Crystal; Space group; Functional; Density of states within about 0.4 eV of the Fermi level [states/eV per atom]
Sr3Mg2Au4Ga2; P-3m1; r2SCAN; 0.505